Calculated properties

## strontium magnesium tungstate (Sr₂MgWO₆) (space group #12)
DFT-r2SCAN results
absolute value of the nuclear quadrupole coupling constant of magnesium: 0.507 MHz
highest nuclear quadrupole resonance frequency of magnesium: 0.143 MHz
electric field gradient Vzz at W: 1.74 ×10²¹ V/m²
tungsten electric field gradient (EFG) asymmetry parameter: 0.38

## Sr2Mg6Al (space group C2/m)
DFT-r2SCAN results
absolute value of the nuclear quadrupole coupling constant of aluminum: 5.55 MHz
highest nuclear quadrupole resonance frequency of aluminum: 1.65 MHz

## Sr₂Pd₂Ag₃ (space group #12)
DFT-r2SCAN results
absolute value of the nuclear quadrupole coupling constant of palladium: 165 MHz
highest nuclear quadrupole resonance frequency of palladium: 45.3 MHz

## La₂IrZnC (space group #123)
DFT-r2SCAN results
absolute value of the nuclear quadrupole coupling constant of zinc: 9.14 MHz
highest nuclear quadrupole resonance frequency of zinc: 2.74 MHz
electric field gradient Vzz at C: -3.97 ×10²¹ V/m²
carbon electric field gradient (EFG) asymmetry parameter: 0.00

## EuNiGe₂ (space group #63)
DFT-r2SCAN results
absolute value of the nuclear quadrupole coupling constant of nickel: 7.35 MHz
highest nuclear quadrupole resonance frequency of nickel: 4.18 MHz

## KNa₃Th₂Te₆ (space group #12)
r²SCAN+rVV10 results
absolute value of the nuclear quadrupole coupling constant of thorium: 649 MHz
highest nuclear quadrupole resonance frequency of thorium: 179 MHz

## TlCaAsI6 (space group P312)
r²SCAN+rVV10 results
absolute value of the nuclear quadrupole coupling constant of iodine: 769 MHz
highest nuclear quadrupole resonance frequency of iodine: 223 MHz

## LaCu₂Ga (space group #194)
DFT-r2SCAN results
absolute value of the nuclear quadrupole coupling constant of copper: 32.4 MHz
highest nuclear quadrupole resonance frequency of copper: 16.2 MHz
electric field gradient Vzz at Ga: 4.08 ×10²¹ V/m²
gallium electric field gradient (EFG) asymmetry parameter: 0.00
absolute value of the nuclear quadrupole coupling constant of gallium: 16.9 MHz
highest nuclear quadrupole resonance frequency of gallium: 8.43 MHz

## CuRuO₃ (space group #204)
r²SCAN+U results
absolute value of the nuclear quadrupole coupling constant of oxygen: 4.96 MHz
highest nuclear quadrupole resonance frequency of oxygen: 1.43 MHz

## BaBSe₃ (space group #12)
r²SCAN+rVV10 results
absolute value of the nuclear quadrupole coupling constant of boron: 2.07 MHz
highest nuclear quadrupole resonance frequency of boron: 1.08 MHz

## Sc₄RuPd (space group #123)
DFT-r2SCAN results
absolute value of the nuclear quadrupole coupling constant of palladium: 37.3 MHz
highest nuclear quadrupole resonance frequency of palladium: 11.2 MHz

## HfAu₂Zn (space group #194)
DFT-r2SCAN results
absolute value of the nuclear quadrupole coupling constant of zinc: 26.3 MHz
highest nuclear quadrupole resonance frequency of zinc: 7.89 MHz